Calculated properties

| compound | symmetry | system | functional | result | measured |
|---|---|---|---|---|---|
| Mo$_2$W | C2/m | niobium atom occupying a molybdenum lattice site (next to 4 Mo and 4 W), substituted fraction x = 1/24 | GGA-PBEsol | lattice constant a 9.423 Å; lattice constant b 4.437 Å; lattice constant c 5.440 Å; mean distance from the doped site to its 8 nearest neighbours 2.734 Å; change in volume per atom 0.361 % | - |
| CuAl | R-3m | - | GGA-PBEsol | lattice constant a 2.743 Å; lattice constant c 12.16 Å | - |
| MgCd$_2$S$_3$ | P3m1 | - | GGA-PBEsol | lattice constant a 4.086 Å; lattice constant c 9.973 Å | - |
| Mg3ZnO4 | Pm | - | GGA-PBEsol | lattice constant a 5.105 Å; lattice constant b 3.283 Å; lattice constant c 5.659 Å | - |
| Ti$_3$O$_2$ | R-3c | - | GGA-PBEsol | lattice constant a 5.062 Å; lattice constant c 14.73 Å; density 5.351 g/cm³; mean distance to the nearest neighbour 2.057 Å; shortest distance between two atoms 2.057 Å | - |
| TiZr$_2$HfO$_8$ | P2 | - | GGA-PBEsol | lattice constant a 5.561 Å; lattice constant b 5.570 Å; lattice constant c 5.875 Å; β of the conventional cell 118.1 ° | - |
| Cd3ZnS4 | P-43m | - | DFT-LDA | lattice constant a 5.656 Å | - |
| B1 ZrC | - | - | GGA-PBEsol | lattice constant a 4.669 Å; density 6.739 g/cm³; mean distance to the nearest neighbour 2.334 Å; mean distance from Zr to its 6 nearest neighbours 2.334 Å | a = 4.683 Å (NaCl type, 296 K), density = 6.7 g/cm³ (ceramic, bulk density) |